ordinary near-interface As–As bond in Al2O3/In0.5Ga0.5As(001) (As-terminated substrate), 1.2 Å into the In0.5Ga0.5As from interface 1, the upper As-terminated (001) face of In0.5Ga0.5As against Al2O3, at a site bonded to 1 As + 1 Ga + 1 In by r²SCAN (remark: one site in one model; one charge is only metastable; the same calculation in HSE06 missed its lab check) → Et − Ev (+1/0), In0.5Ga0.5As -0.34 eV